PBEsol+SOC run on At2Pb, two-dimensional crystal, two layers, parallel, At over a deeper At finished: ionization potential = 5.14 eV
rVV10 run on Ga2Mg2S5, two-dimensional crystal, two layers, parallel, S over S finished: ionization potential = 5.69 eV